Computed values

Rh(acac)3/B2H6 thermal ALD process for Rh on Rh(111), doses: 10 Pa for 2 s then 100 Pa for 10 s, with 5 s purges, acac: acetylacetonate
functional: a mean-field microkinetic model on optB88-vdW//rev-vdW-DF2 (worse than guessing on published processes)
remark: this model missed its lab check; the model has no sink for the precursor's carbon, so any that stays limits growth; saturation is unsure, as dense layers rebuild the surface; no growth of Rh, with solid B favoured; that may be false, as this functional puts deposition too far uphill
net Rh growth per cycle (200 °C): 0.00 atoms/nm²
net Rh growth per cycle (300 °C): 0.00 atoms/nm²
net Rh growth per cycle (400 °C): 0.00 atoms/nm²